Calculated properties

Calculations on Ca3Al (Pm-3m) with HISS (remark: doubtful) yield a DOS within ~0.2 eV of E$_{F}$ of 0.867 states/eV per atom.
With HSEsol, we obtain for MnCo2Pb (Fm-3m) a DOS within ~0.2 eV of E$_{F}$ of 0.591 states/eV per atom, a spin polarization ratio near the Fermi energy of -64.49 % and a maximum local spin moment of 4.114 μB.